First-principles data

According to PET-MAD-S 1.6 (machine-learned potential), Mg4Pd5Au (#123) has a mean atomic volume of 15.8 Å^3/atom.
At the DFT-PBEsol level, BeHg3S4 (#215) shows a mean atomic volume of 22.2 Å^3/atom.
At the DFT (r2SCAN) level, In2GeSTe2 (P3m1) shows a mean atomic volume of 27.3 Å^3/atom.
According to DFT-PBEsol, Zn5SSe3Te (#160) has a mean atomic volume of 22.8 Å^3/atom.
According to DFT-PBEsol, CaRhIrSn2 (#129) has a mean atomic volume of 21.1 Å^3/atom.
According to DFT (r2SCAN), LaYO3 (P6/mmm) has a mean atomic volume of 20.6 Å^3/atom.
At the DFT-PBEsol level, ZrPtPd2 (#123) shows a mean atomic volume of 15.7 Å^3/atom.
According to r2SCAN-L, CsMgAgS2 (Cmme) has a mean atomic volume of 27.4 Å^3/atom.
According to DFT (r2SCAN), HfNiAl5 (P4/mmm) has a mean atomic volume of 15.9 Å^3/atom.
According to DFT-PBEsol, TaNi5PdAl (P4/mmm) has a mean atomic volume of 12.0 Å^3/atom.
At the DFT-PBEsol level, IrNi (#59) shows a mean atomic volume of 12.4 Å^3/atom.
At the PET-MAD-S 1.6+D3(BJ) (machine-learned potential) level, Fr2NaAgS2 (#12) shows a mean atomic volume of 34.4 Å^3/atom.
At the hybrid DFT (HSE06) level, ScNiPt3Au (R3m) shows a mean atomic volume of 15.9 Å^3/atom.
At the DFT-PBEsol level, Sc4Au3Sn (#12) shows a mean atomic volume of 19.6 Å^3/atom.
According to rev-vdW-DF2, NbCr2Se6 (#12) has a mean atomic volume of 20.6 Å^3/atom.
At the PET-MAD-S 1.6 (machine-learned potential) level, ZnIn2GeN4 (Fmm2) shows a mean atomic volume of 13.4 Å^3/atom.